DFT results

According to r2SCAN+rVV10, C11H9NO4 (space group P21) has a stiffness coefficient c11 of 18.6 GPa, a stiffness coefficient c12 of 13.4 GPa, a stiffness coefficient c13 of 11.6 GPa, a stiffness coefficient c22 of 18.7 GPa, a stiffness coefficient c23 of 13.2 GPa and a stiffness coefficient c33 of 17.8 GPa.
According to r²SCAN, MgGeP₂ (space group P4̄m2, no. 115) has a stiffness coefficient c11 of 136 GPa, a stiffness coefficient c12 of 19.7 GPa, a stiffness coefficient c13 of 51.6 GPa, a stiffness coefficient c33 of 128 GPa, a stiffness coefficient c44 of 39.7 GPa and a stiffness coefficient c66 of 15.1 GPa.
At the r2SCAN+rVV10 level, C₁₂H₁₂F₄O₈Zn (space group P1̄, no. 2) shows a stiffness coefficient c24 of -2.9 GPa, a stiffness coefficient c25 of 1.7 GPa, a stiffness coefficient c26 of -4.8 GPa, a stiffness coefficient c34 of 9.0 GPa, a stiffness coefficient c35 of -12.9 GPa and a stiffness coefficient c36 of -9.5 GPa.
At the r²SCAN level, La₄YSc₃Se₈ (space group R3̄m, no. 166) shows a stiffness coefficient c11 of 123 GPa, a stiffness coefficient c12 of 38.9 GPa, a stiffness coefficient c13 of 69.4 GPa, a stiffness coefficient c33 of 103 GPa, a stiffness coefficient c44 of 61.9 GPa and a stiffness coefficient c14 of -27.4 GPa.
According to r2SCAN+rVV10, Ca6AuSb2 (space group P-62m) has a stiffness coefficient c11 of 74.4 GPa, a stiffness coefficient c12 of 25.2 GPa, a stiffness coefficient c13 of 25.3 GPa, a stiffness coefficient c33 of 70.2 GPa and a stiffness coefficient c44 of 31.5 GPa.
According to r²SCAN, Pd₅Ge₂ (space group C2/c, no. 15) has a stiffness coefficient c11 of 190 GPa, a stiffness coefficient c12 of 128 GPa, a stiffness coefficient c13 of 107 GPa, a stiffness coefficient c22 of 202 GPa, a stiffness coefficient c23 of 148 GPa and a stiffness coefficient c33 of 181 GPa.
At the r2SCAN+rVV10 level, Ba₂Ca₄Bi₃F₂ (space group I4/mmm, no. 139) shows a stiffness coefficient c11 of 74.1 GPa, a stiffness coefficient c12 of 31.3 GPa, a stiffness coefficient c13 of 19.5 GPa, a stiffness coefficient c33 of 71.6 GPa, a stiffness coefficient c44 of 21.9 GPa and a stiffness coefficient c66 of 42.3 GPa.
At the r²SCAN level, La₃Ga₂Al₄ (space group C2/m, no. 12) shows a stiffness coefficient c11 of 128 GPa, a stiffness coefficient c12 of 35.8 GPa, a stiffness coefficient c13 of 26.4 GPa, a stiffness coefficient c22 of 156 GPa, a stiffness coefficient c23 of 36.2 GPa and a stiffness coefficient c33 of 139 GPa.
According to r²SCAN, V₄NiGeC₂ (space group P6̄m2, no. 187) has a stiffness coefficient c11 of 356 GPa, a stiffness coefficient c12 of 125 GPa, a stiffness coefficient c13 of 155 GPa, a stiffness coefficient c33 of 343 GPa and a stiffness coefficient c44 of 94.6 GPa.
According to r2SCAN+rVV10, MnPt₂Te₆ (space group C2/m, no. 12) has a stiffness coefficient c11 of 42.5 GPa, a stiffness coefficient c12 of 17.2 GPa, a stiffness coefficient c13 of 16.3 GPa, a stiffness coefficient c22 of 97.5 GPa, a stiffness coefficient c23 of 32.7 GPa and a stiffness coefficient c33 of 82.6 GPa.
At the r²SCAN level, Y₂Ir₂Al (space group C2/c, no. 15) shows a stiffness coefficient c46 of -0.7 GPa.
At the r2SCAN+rVV10 level, Cs₄TlSbCl₁₂ (space group I4₁/amd, no. 141) shows a stiffness coefficient c11 of 21.5 GPa, a stiffness coefficient c12 of 10.9 GPa, a stiffness coefficient c13 of 11.2 GPa, a stiffness coefficient c33 of 23.6 GPa, a stiffness coefficient c44 of 10.4 GPa and a stiffness coefficient c66 of 10.4 GPa.